Calculations on an H atom (neighbours Zn at 1.75 Å (which has 4 O), In at 1.85 Å (4 O); nearest O at 2.37 and 2.67 Å) at interstitial H (charge -1; as H on metal; nearest metals Zn at 1.8 Å, In at 1.8 Å, In at 2.6 Å, In at 3.2 Å and Ga at 3.3 Å) in amorphous InGaZnO4 with HSE06 on r²SCAN geometries (remark: such values missed their lab check, which had only other elements; a learned potential made the glass; usually not the lowest form at this charge; includes a lasting rearrangement of the glass) yield a NQCC C_Q for ²H of 0.049 MHz and an asymmetry parameter η of the electric field gradient tensor of 0.66.